Calculated properties

Q: What does HSE06 on r2SCAN geometries give for GaAs (F-43m) with 6.25% of the Ga atoms replaced by Pb (1.4×10²¹ cm⁻³) (periodic dopants in charge state q = 0, undoped lattice parameters from r2SCAN, w/o SOC) (remark: not checked against measurements)?
A: The calculated EC − EV of the undoped host is 1.300 eV.

Task: estimate the r2SCAN result for InAlP2 (P-4m2) with Ge on 6.25% of the P sites (1.4×10²¹ cm⁻³) (ordered alloy, periodic array of neutral dopants, at the undoped r2SCAN lattice, no spin-orbit coupling) (remark: not checked against measurements).
Answer: calculated EC − EV of the undoped host 1.920 eV

Q: What does r2SCAN give for InSb (F-43m) with Ge replacing 6.25% of the Sb atoms (9.0×10²⁰ cm⁻³) (non-SOC calculation, ordered array of charge-neutral dopants, undoped r2SCAN+rVV10 cell parameters) (remark: not checked against measurements)?
A: The calculated EC − EV of the undoped host is 0.112 eV.